thermal atomic layer deposition of Mo on Mo(110) from Mo(C6H6)(CO)3 and HCHO, with Mo(C6H6)(CO)3 dosed first, doses: 10 Pa for 2 s then 100 Pa for 10 s, with 5 s purges / a mean-field microkinetic model on r2SCAN+rVV10//rev-vdW-DF2 (worse than guessing on published processes) (remark: this model missed its lab check; the model has no sink for the precursor's carbon, so any that stays limits growth; saturation is unsure, as dense layers rebuild the surface; no growth of Mo, with solid C favoured; that may be false, as this functional puts deposition too far uphill; the precursor alone deposits more if its residues can form a compound) / net Mo gain per ALD cycle at a substrate temperature of 300 °C 0.00 atoms/nm² / net Mo gain per ALD cycle at a substrate temperature of 400 °C 0.00 atoms/nm²